Formula	Symmetry	Theory	net spin moment [μB/atom]
Mn3V3O8	P2/c	r²SCAN	0.0